cadmoselite (cadmium(II) selenide) by revPBE+D3(BJ) => calculated minimum direct band gap 0.739 eV [measured: band gap 1.75 eV (hexagonal)]
NaTlO2 in R-3m, -2% biaxial strain in the (0001) plane by PBE0@PBE => calculated minimum direct band gap 2.644 eV
NaZn3 in Pm-3m, cubic by DFT (r2SCAN) => softest optical mode frequency at q = 0 (negative if unstable) 64.66 cm^-1
ordered Sn0.25Si0.75 in P3m1, trigonal, biaxially strained by +2% in the (0001) plane, cell otherwise fixed by DFT (PBEsol) => calculated energy gap 0.00 eV